[MACE-MPA-0 (machine-learned potential)] BiNbO4 (P2/c): elastic Debye temperature = 354.9 K
[r2SCAN-L] ordered ScCu2Al1.5Ga1.5 (P6/mmm), 1/1 SL: density of states within about 0.4 eV of the Fermi level = 0.312 states/eV per atom
[MACE-MPA-0 (machine-learned potential)] Sc4Os3Ru3Co2 (R-3m), 1/1 SL: elastic constant C44 = 60.73 GPa, Poisson's ratio (Hill average) = 0.345, longitudinal speed of sound in a polycrystal = 5.352 km/s, transverse speed of sound in a polycrystal = 2.602 km/s, elastic Debye temperature = 345.5 K
[r2SCAN meta-GGA] YNiCuCd (R3m): density of states within about 0.4 eV of the Fermi level = 0.575 states/eV per atom
[r2SCAN meta-GGA] NbMo3 (P4/mmm): density of states within about 0.4 eV of the Fermi level = 0.511 states/eV per atom
[r2SCAN meta-GGA] AgLaPdPtAl2 (P2/m), 1 + 1 superlattice: mean distance from Pt to its 10 nearest neighbours = 2.874 Å, mean distance from Pd to its 10 nearest neighbours = 2.883 Å
[MACE-MPA-0 (machine-learned potential)] Mg2LiY (P4/mmm), 4/4 SL: formation energy = -0.07 eV/atom
[r2SCAN meta-GGA] CaNi2GeSi (P4/nmm): lattice constant a = 4.023 Å, lattice constant c = 9.586 Å, density = 5.526 g/cm³, mean distance to the nearest neighbour = 2.484 Å, mean distance from Ni to its 4 nearest neighbours = 2.351 Å
[DFT (PBEsol)] Mn4FeCoGe2 (P-4m2), 1/1 SL (remark: doubtful): magnetic moment = 0.63 μB/atom
[EAM (force field)] NiPtCu6 (I4mm), 1/1 SL: shear modulus (Hill average) = 59.62 GPa, Young's modulus (Hill average) = 157.4 GPa, highest zone-centre vibration of the computed cell = 286.3 cm⁻¹, Poisson's ratio (Hill average) = 0.320, longitudinal speed of sound in a polycrystal = 4.460 km/s, transverse speed of sound in a polycrystal = 2.293 km/s
[r2SCAN meta-GGA] MoWB2O8 (P-4), 1 + 1 superlattice: formation energy = -2.09 eV/atom
[PET-OMat-S (machine-learned potential)] LuAgTe2 (P-3m1): formation energy = -0.85 eV/atom
[DFT (PBEsol)] La2Au8InAg (P-4m2), 1/1 SL: formation energy = -0.48 eV/atom
[PBE0] RbKO2 (C2/m), 2 + 2 superlattice: computed band gap = 4.62 eV
[PET-OMat-S (machine-learned potential)] CrCu3 (Pm-3m) (remark: not the ground state): formation energy = 0.24 eV/atom
[HSE06 hybrid DFT] ordered Hf0.5Ti0.5Nb2 (C2/m), 2/2 SL (remark: doubtful: this method may have relaxed the cell to another structure than the given one): volume = 18.5 Å³/atom